DFT results

Q: What does r2SCAN ΔSCF on r2SCAN+rVV10 geometries give for a surface Ru atom (bonded to 2 H and 9 Ru, and to O of the adsorbate; level with the adsorbate-free surface's top heavy atom; one of 3 alike) beside reacted HCHO (turned into CH3O (with H from the slab, on Ru)) on Ru(0001), with a full layer of H in fcc hollows (coverage 0.99 per nm²) (remark: other products may be lower)?
A: The binding energy E<sub>b</sub> of the ruthenium 3d5/2 level with respect to the Fermi energy after calibration to one experimental line is 279.99 eV, the Ru 3d5/2 chemical shift referenced to the substrate's own Ru 3d5/2 line is -0.01 eV, the initial-state component of the Ru 3d5/2 binding energy shift with respect to the substrate line is 0.04 eV and the core-hole screening contribution to the Ru 3d5/2 BE shift relative to the substrate signal is -0.05 eV.